Computed values

| formula | case | functional | remark | defect relaxation volume for q = 0 [Å^3] | lower bound over defect orientations of the formation energy change per unit tensile biaxial strain in the (001) plane, defect charge 0 [meV/%] | maximum dE_f/dε over defect orientations for biaxial tensile strain in the (001) plane, charge state 0 [meV/%] | lowest slope of formation energy vs. tensile strain among defect orientations, uniaxial stress along [110], charge 0 [meV/%] | strain sensitivity of the defect formation energy under [110] uniaxial tensile stress, signed maximum over orientations (q = 0) [meV/%] |
|---|---|---|---|---|---|---|---|---|
| zincblende GaSb | titanium-on-gallium substitution, in its lowest form at each charge | r²SCAN | not checked against measurements | 7.8 | -39 | -11 | -19 | -5 |